Computed values

When the etch step (*O)2SiF2 + HCl(g) → (*O)SiClF2 + *OH (HCl breaking the Si-O back bond) on F-terminated α-quartz SiO2(0001) (9.7 F/nm²) (1.44 nm² cell) is calculated with transition-state theory on HSE06-D3(BJ)//r²SCAN+rVV10 with a CCSD(T) cluster correction (remark: r2SCAN+rVV10 missed its lab check on barriers), the log10 of the rate of crossing the barrier in s⁻¹ (from the gas at 1 Torr, per free site, 25 °C) is -24.3, the log10 of the rate of crossing the barrier in s⁻¹ (from the gas at 1 Torr, per free site, 250 °C) is -12.9, the log10 of the rate of crossing the barrier in s⁻¹ (from the gas at 1 Torr, per free site, 600 °C) is -6.8, the log10 of the rate constant of crossing the barrier in s⁻¹ (from the adsorbed state, 25 °C) is -18.1 and the log10 of the rate constant of crossing the barrier in s⁻¹ (from the adsorbed state, 250 °C) is -5.7.
We ran transition-state theory on r²SCAN+rVV10 on the etch step (*Si)3Si• + CHF3(g) → (*Si)3SiF + CHF2(g) (the dangling bond taking F from CHF3) on (111) surface of silicon with every outermost atom terminated by a single hydrogen atom (1.15 nm² cell) (remark: this method missed its lab check on barriers; semilocal DFT tends to lower or remove radicals' barriers) and found that its log10 of the rate of crossing the barrier in s⁻¹ (from the gas at 1 Torr, per free site, 25 °C) is -14.0, its log10 of the rate of crossing the barrier in s⁻¹ (from the gas at 1 Torr, per free site, 250 °C) is -6.6, its log10 of the rate of crossing the barrier in s⁻¹ (from the gas at 1 Torr, per free site, 600 °C) is -2.5, its log10 of the rate constant of crossing the barrier in s⁻¹ (from the adsorbed state, 25 °C) is -5.7 and its log10 of the rate constant of crossing the barrier in s⁻¹ (from the adsorbed state, 250 °C) is 2.3.
We ran transition-state theory on rev-vdW-DF2//r²SCAN+rVV10 on the reaction SiH3(g) + Cl* → SiH3Cl(g) (abstraction by a radical) at a surface Ge atom next to Ge on Si(001)-(2×1):Cl (2.36 nm² cell) (remark: r2SCAN+rVV10 missed its lab check on barriers; a barrierless path may exist) and found that its log10 of the rate of crossing the barrier in s⁻¹ (from the gas at 1 Torr, per free site, 400 °C) is 4.9, its log10 of the rate of crossing the barrier in s⁻¹ (from the gas at 1 Torr, per free site, 600 °C) is 4.7, its log10 of the rate of crossing the barrier in s⁻¹ (from the gas at 1 Torr, per free site, 800 °C) is 4.7 and its log10 of the rate of crossing the barrier in s⁻¹ (from the gas at 1 Torr, per free site, 1000 °C) is 4.7.
We ran transition-state theory on HSE06-D3(BJ)//r²SCAN+rVV10 with a CCSD(T) cluster correction on the etch step (*N)SiF3 + H2(g) → *NH + SiHF3(g) (H2 breaking the last Si-N back bond; once the site has reacted with 2 HF; the site also has a dative bond) on NH2/NH-terminated β-Si3N4(0001) (6.0 NH2/nm², 6.0 NH/nm²) (1.50 nm² cell) (remark: r2SCAN+rVV10 missed its lab check on barriers; the reference surface relaxed to a lower form) and found that its log10 of the rate of crossing the barrier in s⁻¹ (from the gas at 1 Torr, per free site, 25 °C) is -32.1, its log10 of the rate of crossing the barrier in s⁻¹ (from the gas at 1 Torr, per free site, 250 °C) is -16.9 and its log10 of the rate of crossing the barrier in s⁻¹ (from the gas at 1 Torr, per free site, 600 °C) is -8.8.
We ran transition-state theory on HSE06-D3(BJ)//r²SCAN+rVV10 on the reaction SiH2Cl2(g) → SiHCl2* + H* (dissociative adsorption) at two neighbouring atoms of a step's edge (bare C and bare C) on otherwise H-terminated 4H-SiC(0001) with bilayer steps (2.62 nm² cell) (remark: r2SCAN+rVV10 missed its lab check on barriers; a spin crossing wasn't calculated) and found that its log10 of the rate of crossing the barrier in s⁻¹ (from the gas at 1 Torr, per free site, 1100 °C) is 3.5, its log10 of the rate of crossing the barrier in s⁻¹ (from the gas at 1 Torr, per free site, 1350 °C) is 3.5, its log10 of the rate of crossing the barrier in s⁻¹ (from the gas at 1 Torr, per free site, 1600 °C) is 3.5, its log10 of the rate constant of crossing the barrier in s⁻¹ (from the adsorbed state, 1100 °C) is 12.0 and its log10 of the rate constant of crossing the barrier in s⁻¹ (from the adsorbed state, 1350 °C) is 12.1.
We ran transition-state theory on rev-vdW-DF2//r²SCAN+rVV10 on the reaction BH3(g) → BH2* + H* (dissociative adsorption; BH2 goes to the Ge rest atom and H to the Ge adatom) at an adatom and the nearest rest atom (bare Ge and bare Ge) on 2×2 adatom structure of clean Ge(111) (1.66 nm² cell) (remark: r2SCAN+rVV10 missed its lab check on barriers; other bonds change too) and found that its log10 of the rate of crossing the barrier in s⁻¹ (from the gas at 1 Torr, per free site, 300 °C) is 2.4, its log10 of the rate of crossing the barrier in s⁻¹ (from the gas at 1 Torr, per free site, 400 °C) is 2.4, its log10 of the rate of crossing the barrier in s⁻¹ (from the gas at 1 Torr, per free site, 500 °C) is 2.4, its log10 of the rate constant of crossing the barrier in s⁻¹ (from the adsorbed state, 300 °C) is 2.8, its log10 of the rate constant of crossing the barrier in s⁻¹ (from the adsorbed state, 400 °C) is 4.2 and its log10 of the rate constant of crossing the barrier in s⁻¹ (from the adsorbed state, 500 °C) is 5.2.